Simulation summary

1. Al<sub>6</sub>P<sub>4</sub>AsSb (No. 6), neutral Vac<sub>P</sub> defect (site 2 of 4), supercell of 48 atoms: r²SCAN+rVV10 total spin moment per cell 1 μ_B, maximum site-projected spin moment 0.107 μ_B
2. Ni<sub>8</sub>PdAuSn<sub>2</sub> (No. 2): AM05 (remark: doubtful: it includes the strain energy of another functional's geometry) mixing energy relative to Ni<sub>4</sub>AuSn and Ni<sub>4</sub>PdSn in the C2/m structure 1.519 meV atom⁻¹